DFT results

Co3Ge (#221) was studied in mBEEF, where its density of states within about 0.2 eV of the Fermi level equals 1.269 states/eV per atom, its mean Fermi velocity equals 2.452 10⁵ m/s, its spin polarisation near the Fermi level equals -59.77 % and its largest spin moment on one atom equals 1.648 μB.

Within r²SCAN, CaPd2Au4 (I4/mmm) is found to have a density of states within about 0.2 eV of the Fermi level of 0.326 states/eV per atom.

Ti2AlN (#194) (+3.38% shear strain between [0001] and [11-20]) was studied in HSE06, where its density of states within about 0.2 eV of the Fermi level equals 0.357 states/eV per atom, its energy relative to the unstrained cell equals 6.353 meV/atom and its shear stress equals 4.690 GPa.

Within HISS, La2TiNbGe2 (P-4m2) (+1% biaxial strain in the (001) plane) is found to have a density of states within about 0.2 eV of the Fermi level of 0.512 states/eV per atom, an energy relative to the unstrained cell of 2.843 meV/atom and a mean in-plane stress, positive in tension of 1.723 GPa.

Within r²SCAN, TiCuZnAl (#47) is found to have a density of states within about 0.2 eV of the Fermi level of 0.631 states/eV per atom and a mean Fermi velocity of 3.895 10⁵ m/s.

Within AM05, Ti2AgAl3 (#65) is found to have a density of states within about 0.2 eV of the Fermi level of 0.504 states/eV per atom.

Within HISS, TiWNbC3 (P3m1) is found to have a density of states within about 0.2 eV of the Fermi level of 0.254 states/eV per atom, a shear modulus (Hill average) of 245.8 GPa, a Young's modulus (Hill average) of 598.7 GPa, an elastic constant C11 of 677.6 GPa, an elastic constant C12 of 177.6 GPa and an elastic constant C13 of 209.2 GPa.

SrRhGeSi2 (#107) was studied in AM05, where its density of states within about 0.2 eV of the Fermi level equals 0.373 states/eV per atom.